Calculated properties

1. NbAu2 (space group #191), at 12 GPa: rSCAN density of states within about 0.2 eV of the Fermi level 0.274 states/eV per atom, mean Fermi velocity 6.872 10⁵ m/s
2. Sc3HfN4 (space group #65): WC density of states within about 0.2 eV of the Fermi level 0.145 states/eV per atom
3. BaCaZn2In2 (space group #164): BEEF-vdW density of states within about 0.2 eV of the Fermi level 0.475 states/eV per atom
4. Ba2PtCu (space group #160): HSE06 density of states within about 0.2 eV of the Fermi level 0.743 states/eV per atom, mean Fermi velocity 3.954 10⁵ m/s
5. Mg2AuAg (space group Fm-3m): r2SCAN-L density of states within about 0.2 eV of the Fermi level 0.275 states/eV per atom, mean Fermi velocity 12.54 10⁵ m/s
6. Cd2SnPbAs4 (space group #121): PBEsol density of states within about 0.2 eV of the Fermi level 0.134 states/eV per atom, shear modulus (Hill average) 19.75 GPa, Young's modulus (Hill average) 52.58 GPa, elastic constant C11 69.23 GPa, elastic constant C12 42.87 GPa, elastic constant C13 43.70 GPa
7. TiAuIn2 (space group #123): HSE06 density of states within about 0.2 eV of the Fermi level 0.462 states/eV per atom, mean Fermi velocity 5.237 10⁵ m/s
8. Nb4GeSn3 (space group P-43m): BLYP density of states within about 0.2 eV of the Fermi level 1.461 states/eV per atom